With PET-OMat-S (machine-learned potential), we obtain for ZnPb2Br5Cl (space group Cm) a formation enthalpy of -1.07 eV/atom.